When the reaction C2F3O2* + H2 → CF3COOH + H* at a full inhibitor layer of CF3COOH (bound by CF3COOH + OH* → C2O2F3* + H2O; 3.4 per nm²) on amorphous SiO2 with 4.1 OH per nm² (1.45 nm² cell, gas at 10 Pa) is calculated with transition-state theory on r²SCAN+rVV10 (remark: this method missed its lab check on layers' densities and losses; one patch of a glass that a learned potential made; the slab has a lower form), the Arrhenius activation energy of the reaction from the adsorbed state (250 °C) is 1.86 eV, the log10 of the prefactor of the reaction from the adsorbed state in s⁻¹ (250 °C) is 9.5, the log10 of the rate constant of the reaction from the adsorbed state in s⁻¹ (250 °C) is -8.4, the log10 of the reverse rate constant in s⁻¹ (250 °C) is 1.0, the Arrhenius activation energy of desorption of the gaseous product (250 °C) is 0.44 eV and the log10 of the prefactor of desorption of the gaseous product in s⁻¹ (250 °C) is 17.1.
When tetrakis(dimethylamido)hafnium adsorbed on a full inhibitor layer of FC6H4NH2 (bound by FC6H4NH2 + OH* → C6H5NF* + H2O; 3.3 per nm²), less one molecule per cell, on a-HfO2 slab with 6.7 surface OH per nm² (1.19 nm² surface unit cell) is calculated with optB88-vdW//r²SCAN+rVV10 (remark: not checked against measurements; one patch of a glass that a learned potential made), the molecular adsorption energy (negative if bound) is -1.42 eV.